Calculated properties

The neutral tellurium vacancy (V_Te) (4-fold site) in FeRuTe4 in P2/m, no. 10 (24-atom supercell, elemental reference states) was studied in r2SCAN, where its formation enthalpy equals 3.3 eV.